{"compound": "amorphous In-Ga-Zn oxide (In:Ga:Zn = 3:2:1)", "system": "O atom (neighbours Ga at 1.90 Å (which has 4 O), Ga at 1.93 Å (4 O), Ga at 2.21 Å (5 O), In at 2.22 Å (6 O)), defect-free, quenched sample 4, 1 eV broadening, energy scale calibrated to ZnO's measured peak", "method": "LAK with a full core hole on r2SCAN geometries", "remark": "such values missed their lab check; a learned potential made the glass", "oxygen K-edge XAS onset (0.25 Mb cross-section threshold) [eV]": 532.61, "normalized first moment of the O K-edge XAS spectrum over 528–548 eV [eV]": 538.64, "energy of the 1st of 2 peaks in the oxygen K-edge X-ray absorption spectrum [eV]": 534.6, "O K-edge XAS peak position (peak 2 of 2) [eV]": 541.0}
{"compound": "Si(111) slab with Cl surface coverage of 10.4 atoms per square nanometre, built from the bare (2×2) surface with adatoms and rest atoms", "system": "surface unit cell of 1.53 nm²", "method": "RPBE//r2SCAN+rVV10", "remark": "a rebuilt layer, which a real surface needn't reach; r2SCAN+rVV10 missed its lab check on level shifts", "vacuum potential energy step change from the unmodified surface, relative to the deep-slab potential [eV]": 0.95}
{"compound": "H2/I-covered γ-TiAl(110) (Al-terminated, 7.3 I/nm²)", "system": "1.37 nm² surface supercell", "method": "RPBE//rev-vdW-DF2", "remark": "the same calculation in rev-vdW-DF2 missed its lab check on clean surfaces; the surface itself rearranges; the layer rearranges into a lower form than its reference; an adsorbed state may be short-lived; the search may have missed a lower arrangement of the layer; may include a further rebuilding of the surface", "adsorption energy E_ads (negative = bound) [eV]": 0.00, "adsorption energy difference from the bare surface (positive if weaker) [eV]": 0.00}
{"compound": "gas-phase dissociation BMe2(hfac)⁻ → BMe(hfac) + CH3⁻", "system": "hfac: hexafluoroacetylacetonato", "method": "ωB97M-V//ωB97X-D3(BJ)", "remark": "not checked against measurements", "dissociation energy (T = 0 K) [eV]": 3.90}